DFT results

Formula; Case; Functional; Remark; Fermi level, counted upwards from the conduction band minimum, at which the ion takes two electrons and parts into a neutral O vacancy and a distant ion (charge +1) [eV]
amorphous gallium zinc oxide (2:1 Ga:Zn) with one O replaced by F; at an O position whose bonds measured 1.83 and 1.84 Å to Ga and 2.02 Å to Zn before the defect was introduced; HSE; "a learned potential made the glass; not checked against measurements; one site in one model"; 0.18
amorphous indium gallium oxide (1:2 In:Ga) with one O replaced by F; average over 3 sites with 1 In and 2 Ga in the first shell of the replaced oxygen; HSE; "a learned potential made the glass; not checked against measurements"; 0.56
chlorine incorporated in place of oxygen in an amorphous InGaZnO4 network quenched at 3 kelvin per picosecond; O site, original bond lengths Ga–O 1.88 Å, Zn–O 2.02 and 2.10 Å, In–O 2.29 Å; HSE; "a learned potential made the glass; not checked against measurements; one site in one model; includes a lasting rearrangement of the glass"; 0.63
O-site Cl dopant in amorphous InGaZnO (In/Ga/Zn = 5/1/3); site average; DD-PBE0; "a learned potential made the glass; not checked against measurements; the sites that gave a value needn't be typical; some of the neutral vacancies are shallow in r2SCAN, and may ionise in a larger cell"; 0.26
Cl on O's site in amorphous In-Ga oxide (In:Ga = 1:1); at an O site originally bonded to Ga at 1.84 Å, Ga at 1.84 Å, In at 2.18 Å; DD-PBE0; "a learned potential made the glass; not checked against measurements; one site in one model"; 0.48
O-site F dopant in amorphous InGaZnO (In/Ga/Zn = 2/3/1); host O site with Ga/Zn/In/In neighbours originally at 1.86/2.05/2.10/2.30 Å; HSE06 (relaxed in HSE06); "a learned potential made the glass; not checked against measurements; one site in one model"; 0.46
amorphous indium gallium oxide (1:5 In:Ga) with one O replaced by F; Ga–O bond distances of 1.84, 1.84 and 1.92 Å at this oxygen site before the defect is introduced; r²SCAN; "a learned potential made the glass; not checked against measurements; one site in one model; it settled at another place or with other bonds; includes a lasting rearrangement of the glass"; 0.55
O-site F dopant in amorphous InGaZnO (In/Ga/Zn = 3/2/1); O site, original bond lengths Ga–O 1.91 Å, In–O 2.17 and 2.21 Å, Zn–O 2.24 Å; HISS; "a learned potential made the glass; not checked against measurements; one site in one model; includes a lasting rearrangement of the glass"; 0.56